Computed values

formula  theory  theoretical density [g/cm3]  energy relative to the most stable decomposition products [meV/atom]  crystal binding energy relative to isolated atoms [eV/atom]  N(E_F) [per eV per atom]  experimental value
MnP-type RhSb  DFT-r2SCAN  10.01  -54  4.52  0.37  density = 10.27 g/cm³ (MnP type, bracketed value, consistent with X-ray cell)